Computed values

At the r2SCAN level, NaCl-type zinc telluride shows a formation energy per atom of -0.23 eV/atom. As measured, ZnTe (F-43m) has a formation enthalpy of -28.1 kcal/mol (298 K).
At the PBE level, ordered InP0.25As0.75 in Cmmm shows a formation energy per atom of -0.03 eV/atom.